Computed values

r2SCAN run on Np(BH₄)₃ [Fm-3c, cubic] finished: η_Q(H) = 0.22, magnitude of C_Q(H) = 0.117 MHz, max. NQR freq. (H) = 0.094 MHz
r²SCAN+rVV10 run on C₄₀H₃₂N₂O₄ [P-1, triclinic] finished: density of states effective mass for electrons = 11 mₑ, electron effective density of states (Nc) at room temperature = 9.5e+20 cm^-3, gap to the next-higher conduction band = 0.01 eV, hole effective mass = 4.6 mₑ, m*_DOS,h = 6.1 mₑ, valence band effective density of states N_v at room temperature = 3.8e+20 cm^-3
r2SCAN run on Ba₇Ta₂Nb₄O₂₁ [R-3m, rhombohedral] finished: net spin moment μ_S from a spin-orbit calculation = 0.57 μB per formula unit
r²SCAN+rVV10 run on Sn₇SBr₁₂ [R-3, rhombohedral] finished: shortest Sn–Br bond length = 2.91 Å, shortest Sn–S bond length = 2.95 Å
r2SCAN run on Ru₂MnSn [Fm-3m, cubic] finished: N(E_F) = 0.61 per eV per atom
r²SCAN with spin–orbit coupling run on C₁₅H₈Cl₄N₂O [P-1, triclinic] finished: r2SCAN+SOC band gap = 2.59 eV
r²SCAN+U run on FeTiSbO₆ [P-31c, trigonal] finished: per-atom electron population of the occupied Fe(3d) states = 5.6, normalized first moment of the occupied Fe 3d projected density of states about the VBM = -5.95 eV, per-atom electron population of the occupied Ti(3d) states = 1.9, normalized first moment of the occupied Ti 3d projected density of states about the VBM = -3.18 eV, per-atom electron population of the occupied Sb(5s) states = 0.7, normalized first moment of the occupied Sb 5s projected density of states about the VBM = -7.96 eV
r2SCAN run on La₂Rh₄IrB₄ [Fmmm, orthorhombic] finished: N(E_F) = 0.34 per eV per atom
r2SCAN run on EuPS3 [P21/c] finished: elastic stiffness constant C11 = 46.7 GPa, elastic stiffness constant C12 = 24.0 GPa, elastic stiffness constant C13 = 25.3 GPa, elastic stiffness constant C22 = 53.4 GPa, elastic stiffness constant C23 = 27.9 GPa, elastic stiffness constant C33 = 56.3 GPa
r2SCAN run on NaN₂HO₆ [C2/c, monoclinic] finished: calculated E_g^dir = 4.00 eV
r²SCAN+U+rVV10 run on CsMnBr₃ [R-3m, rhombohedral] finished: effective mass of electrons = 1.50 mₑ
r2SCAN run on Mg5Au6Sn [Cmmm] finished: per-atom electron population of the occupied Au(5d) states = 9.8, gold 5d band centre (filled states only, Fermi level at zero) = -5.12 eV, per-atom electron population of the occupied Sn(5s) states = 1.7, tin 5s band centre (filled states only, Fermi level at zero) = -7.63 eV, per-atom electron population of the occupied Sn(5p) states = 3.4, tin 5p band centre (filled states only, Fermi level at zero) = -3.86 eV